Formula; System; Method; Remark; Isotropic hyperfine coupling constant of ¹⁷⁷Hf [MHz]; Dipolar ¹⁷⁷Hf hyperfine coupling constant T (A∥ = a_iso + 2T) [MHz]
m-hafnium oxide; P_O center, charge +2, spin 1/2, on the O site with 3 Hf at a mean 2.08 Å, about C1 symmetry, nucleus: Hf with 6 O at 2.04 to 2.20 Å and 1 P at 2.50 Å, 2.5 Å from the atom with the most spin; HSE06; "this charge is never the stable one; the isotropic part lacks core polarization"; 9.24; 4.69